Computed values

r2SCAN+D3(BJ) predicts that orthorhombic TaBa2RbO5 (No. 71) has a volume of 17.6 Å³ per atom.

PET-OMat-S (machine-learned potential) predicts that ZrPt2O6 (P-31m) has a bulk modulus of 197 GPa.

PBEsol predicts that rhombohedral Sn2Pd3Sc2 (No. 160) has a bulk modulus of 121 GPa.

HSE03 predicts that Ba2CaAl2As4 (C2/m) has a calculated band gap of 0.73 eV.

r2SCAN predicts that tetragonal Ba2HFI2 (No. 115) (under uniaxial strain of +1.6% in the [110] direction, other dimensions fixed) has a mean distance to the nearest neighbour of 3.006 Å, a shortest distance from F to its first shell of neighbours of 2.717 Å and a longest distance from F to its first shell of neighbours of 2.717 Å.

GAM gives tetragonal Zn2SiO4 (No. 121) a hole mass (harmonic mean over directions) of 1.991 m_e.

HSE06 predicts that hexagonal RbIBr2 (No. 194) (remark: doubtful) has a hole mass (harmonic mean over directions) of 2.172 m_e.

r2SCAN predicts that tetragonal IrMn2Ge (No. 123) has a formation energy of -0.30 eV per atom.